DFT results

Crystal; Space group; Functional; Remark; Result
V5P4; I4/m; r2SCAN; -; "modulus of elasticity in shear 83.4 GPa; Young's modulus (Y) 205 GPa; Poisson's ratio σ 0.23; calculated density 4.95 g/cm³; bulk modulus under hydrostatic loading 124 GPa; universal elastic anisotropy index 0.83"
PbAgCe; P63mc; r2SCAN; -; "Pb 6s orbital occupancy per atom 1.5; DOS-weighted average of E − EF over occupied Pb 6s states -8.96 eV; Pb 6p orbital occupancy per atom 3.1; DOS-weighted average of E − EF over occupied Pb 6p states -1.98 eV"
FeSnB2O6; P-1; r2SCAN+U; -; magnetic moment per atom 0.00 μ_B/atom
Al4Ni3Mn; Pmmm; r2SCAN; -; largest magnetic moment from the spin density integrated over an atomic sphere 2.76 Bohr magnetons
Ca2AsAt; R-3m; r2SCAN+rVV10; -; "electron eff. mass (ab plane) 0.45 m0; electron effective mass along c 0.52 m0"
Mn4UP2; P42/mnm; r2SCAN; -; Fermi-level density of states g(EF) in the presence of SOC 0.74 per eV per atom
Al2Pt2Co2MnTi; P-4m2; r2SCAN; -; "L* (CIELAB colour) 78; redness (a*) -2; CIELAB b* -2; chroma (C*ab) 3"
TlInUCl6; P-31c; r2SCAN+U shifted to the HSE06 gap; -; "calculated energy difference ΔE (absorption onset minus band gap) 0.69 eV; direct-transition absorption onset at α = 10 × 10⁴ cm⁻¹ 5.06 eV; absorption coefficient at 589 nm from direct transitions 0.00 per μm; ideal PCE at 0.5 μm absorber thickness (direct transitions only) 2.7 %"
SmNi2As2; P4/nmm; r2SCAN; -; "interband imaginary permittivity ε″ at 0.5 eV 59; interband imaginary permittivity ε″ at 0.75 eV 50; interband imaginary permittivity ε″ at 1 eV 34; interband imaginary permittivity ε″ at 1.25 eV 21; interband imaginary permittivity ε″ at 1.5 eV 16; interband imaginary permittivity ε″ at 2 eV 16"
La4Co3FeO12; P-1; r2SCAN+U shifted to the HSE06 gap; -; "principal refractive index at 589 nm (12° from a) 2.48; principal refractive index at 589 nm (5° from b) 2.52; n (λ = 589 nm, E at 12° to c) 2.62"
Zn2Mg9Ca3; Immm; r2SCAN; -; "zinc electric field gradient (Vzz) -1.58 ×10²¹ V/m²; quadrupole asymmetry parameter for zinc 0.79; Zn quadrupolar coupling magnitude 4.67 MHz; highest zero-field quadrupole resonance frequency of the Zn nuclei 1.28 MHz"
ZnNi2Hf; P63/mmc; r2SCAN; -; "volume-normalised absorption cross-section of a small spherical particle in water over 400–700 nm 19 μm²/μm³; volume-normalised absorption cross-section of a small spherical particle in water over 700–1350 nm 5.6 μm²/μm³"
Zn2Pd5; C2/c; r2SCAN; -; worst-axis resistivity scaling figure of merit ρ0 × λ 19.9 ×10⁻¹⁶ Ω m²
AgRu3La6; P21/m; r2SCAN; -; "silver electric field gradient (Vzz) -1.53 ×10²¹ V/m²; quadrupole asymmetry parameter for silver 0.24"
MgMn2Fe2P4O16; Pm; r2SCAN+U; -; calculated band gap 0.28 eV
La6As2SeS3; C2/m; r2SCAN+rVV10; -; "free-carrier plasma frequency 3.78 eV; √⟨v_F²⟩ 5.89 ×10⁵ m/s; ρλ 21.2 ×10⁻¹⁶ Ω m²; plasma frequency along the direction where it is lowest 3.62 eV; largest principal plasma frequency 3.87 eV; product of resistivity and electron mean free path along the most favourable axis 20.1 ×10⁻¹⁶ Ω m²"
YCoNi; P-6m2; r2SCAN; -; "average QTAIM charge of Y 1.68 e; average QTAIM charge of Co -0.75 e; average QTAIM charge of Ni -0.93 e"
Co2Gd2Br; P-6m2; r2SCAN; -; "average QTAIM charge of Gd 1.43 e; average QTAIM charge of Co -0.99 e; average QTAIM charge of Br -0.87 e"
Fe4MnTi5; P4/mmm; r2SCAN; -; mean imaginary dielectric constant ε₂ due to interband transitions at wavelengths of 800 to 2500 nm 20
KHSO5·H2O; C2/c; r2SCAN with spin–orbit coupling; -; "valence-band spin splitting 0.00 meV; spin-splitting coefficient αVB 0.00 eV Å; spin-splitting energy ΔE (CB) 0.00 meV; k-linear conduction-band spin-splitting coefficient 0.00 eV Å"
BI3; P63/m; r2SCAN+rVV10; -; "bandgap pressure coefficient αP -203 meV/GPa; calculated band-gap deformation potential dE_g/d ln V 1.60 eV; calculated slope of the minimum direct gap vs. ln(V/V0) 2.46 eV; bulk modulus under hydrostatic loading 7.9 GPa"
GaPt3; I4/mcm; r2SCAN; -; "volume-normalised absorption cross-section of a small spherical particle in water over 400–700 nm 11 μm²/μm³; volume-normalised absorption cross-section of a small spherical particle in water over 700–1350 nm 4.5 μm²/μm³"
C12H18CdN10O10P2; P-1; r2SCAN with spin–orbit coupling; -; "valence-band spin splitting 0.00 meV; spin-splitting coefficient αVB 0.00 eV Å; spin-splitting energy ΔE (CB) 0.00 meV; k-linear conduction-band spin-splitting coefficient 0.00 eV Å"
AlPt3Ni12; P4/mmm; r2SCAN; -; "average QTAIM charge of Ni 0.00 e; average QTAIM charge of Pt -0.69 e; average QTAIM charge of Al 2.01 e"
SrCa2Te3O9; P21; r2SCAN; -; "electron DOS effective mass 3.6 m0; electron effective density of states (Nc) at 300 K 1.7e+20 cm⁻³; energy of the next conduction band above the lowest one 0.14 eV; hole effective mass 4.9 m0; valence-band density-of-states effective mass 3.9 m0; 300 K effective density of valence-band states NV 1.9e+20 cm⁻³"
Ir6Mg2B; Fm-3m; r2SCAN; metallic, and in good metals electrons carry most of the heat; "Pugh's ductility index (B/G) 2.33; longitudinal sound velocity vL 4.98 km/s; transverse speed of sound 2.60 km/s; average sound velocity 2.91 km/s; Debye temperature θD 360 K; κL,min 0.98 W/(m K)"
GaIr4Nb5; P4/mmm; r2SCAN; -; worst-axis resistivity scaling figure of merit ρ0 × λ 13.6 ×10⁻¹⁶ Ω m²
LaSbSe; Imm2; r2SCAN+rVV10; -; "interband imaginary permittivity ε″ at 0.5 eV 90; interband imaginary permittivity ε″ at 0.75 eV 11; interband imaginary permittivity ε″ at 1 eV 8.7; interband imaginary permittivity ε″ at 1.25 eV 12; interband imaginary permittivity ε″ at 1.5 eV 6.2; interband imaginary permittivity ε″ at 2 eV 3.8"
ThLa2Se5; Pnma; r2SCAN with spin–orbit coupling; -; "valence-band spin splitting 0.00 meV; spin-splitting coefficient αVB 0.00 eV Å; spin-splitting energy ΔE (CB) 0.00 meV; k-linear conduction-band spin-splitting coefficient 0.00 eV Å"
Sn2Ca6ON; Fm-3m; r2SCAN; -; "volume-normalised absorption cross-section of a small spherical particle in water over 400–700 nm 8.1 μm²/μm³; volume-normalised absorption cross-section of a small spherical particle in water over 700–1350 nm 10 μm²/μm³"
Al3Ir2La2; C2/m; r2SCAN; -; "reflectivity (450 nm) 46 %; reflectivity (550 nm) 46 %; reflectivity (633 nm) 52 %; reflectivity (650 nm) 52 %"
Au2Ag3Ca4; P-3m1; r2SCAN; -; "interband imaginary permittivity ε″ at 0.5 eV 83; interband imaginary permittivity ε″ at 0.75 eV 55; interband imaginary permittivity ε″ at 1 eV 37; interband imaginary permittivity ε″ at 1.25 eV 21; interband imaginary permittivity ε″ at 1.5 eV 16; interband imaginary permittivity ε″ at 2 eV 9.2"